With r²SCAN+rVV10, we obtain for a Hg3ZnS4(0 0 1) slab (I-42m) a surface energy per unit area of 0.36 J m-2.
Calculations on a Hf2NbSi2(3 0 1) slab (P4/mbm) with r2SCAN meta-GGA yield a surface energy per unit area of 2.47 J m-2.
Calculations on a Pd4Au(1 1 0) slab (I4/m) with r2SCAN meta-GGA yield a surface energy per unit area of 1.73 J m-2.
With r2SCAN meta-GGA, we obtain for a LaNiSb(10-12) slab (P63/mmc) (no spin) a surface energy per unit area of 0.88 J m-2.
Calculations on the (100) surface of C15 CaIr2 (Fd-3m) with r2SCAN meta-GGA yield a surface energy per unit area of 1.80 J m-2.
Calculations on the (023) surface of La6BiS4 (Cmcm) with r²SCAN+rVV10 yield a surface energy per unit area of 1.01 J m-2.
Calculations on a NiGa7(BF4)8(1 -2 0) slab (P1) with r2SCAN meta-GGA (remark: perhaps lowered by a distortion) yield a surface energy per unit area of 0.13 J m-2.
With r²SCAN+U, we obtain for a Ca2TaMoO6(1 2 -1) slab (P21/m) a surface energy per unit area of 1.45 J m-2.
Calculations on a ZrCuAu(1 1 2) slab (I4mm) with r2SCAN meta-GGA yield a surface energy per unit area of 1.71 J m-2.
With r2SCAN meta-GGA, we obtain for a Hf2Mn3Ni(20-25) slab (R-3m) a surface energy per unit area of 2.30 J m-2.
Calculations on the (113) surface of MgCdSe2 (P-4m2) with r²SCAN+rVV10 yield a surface energy per unit area of 0.69 J m-2.
Calculations on a Zr3PbC(1 1 0) slab (Pm-3m) with r2SCAN meta-GGA yield a surface energy per unit area of 1.57 J m-2.
Calculations on a cotunnite hafnium oxide(0 1 1) slab with r2SCAN meta-GGA yield a surface energy per unit area of 1.41 J m-2.
Calculations on a HfZrN(1 0 1) slab (Pmn21) with r2SCAN meta-GGA yield a surface energy per unit area of 2.33 J m-2.
With r2SCAN meta-GGA, we obtain for the (1 0 2) facet of magnesium metaborate (MgB2O4) (P21/c) a surface energy per unit area of 1.09 J m-2.
With r2SCAN meta-GGA, we obtain for a PdAu3(1 1 0) slab (I4/mmm) a surface energy per unit area of 1.25 J m-2.